First-principles data

With r2SCAN on HSE06 geometries, we obtain for boron replacing gallium adjacent to a gallium monovacancy (B_{Ga}–V_{Ga}) in hexagonal GaN (charge 0, spin 3/2, about C1 symmetry, nucleus: Ga with 4 N at 1.93 to 1.99 Å, 1.99 Å from the atom with the most spin) (remark: the isotropic part lacks core polarization; in a test radical the isotropic part was over 25% off the all-electron value) an isotropic ⁶⁹Ga hyperfine coupling a of -33.3 MHz and an axial ⁶⁹Ga hyperfine coupling b (A∥ = a + 2b) of -0.67 MHz.